Calculated properties

crystal, system, method, remark, "reaction energy for Si doping from alpha-cristobalite, expelling monoclinic-phase ZrO2 [eV per Si]", change in the vacuum level difference across the slab relative to the undoped slab (surface closer to the dopants minus surface farther away) [eV]
vacuum-separated ZrO2 (101) slab containing 6 cation planes and constructed from the tetragonal structure (space group P42/nmc), "surface-doped with 1 Si for Zr per 91 Å² cell (outermost cation layer), 1×2, clean, cell for indices 3.6 × 3.6 × 5.2 Å", r2SCAN on r2SCAN+rVV10 geometries, not checked against measurements, 0.639, 0.44